First-principles data

1. Hg2Zn3SeTe4 (No. 160), (11-20) surface, thickness t = 6.5 Å: r2SCAN meta-GGA ionization potential (IP) 5.42 eV